Formula & Case & Theory & Remark & Result \\
\hline
gas-phase reaction AlH2(EtCp) → AlH(EtCp) + H & - & ωB97M-V//PBE0-D3(BJ) & not checked against measurements & heat of reaction, ΔH, at 298 K 341.4 kJ mol⁻¹ \\
the gas-phase reaction Mo(iPr-amd)3 + NH3 → Mo(NH2)(iPr-amd)2 + HiPr-amd & iPr-amd: N,N'-diisopropylacetamidinato & PBE0-D3(BJ) & not checked against measurements; a ground state's spin is unsure & ΔrH(298 K) 108.3 kJ mol⁻¹; entropy of reaction, ΔS_rxn (T = 298 K, P = 1 bar) 87 J/(mol K) \\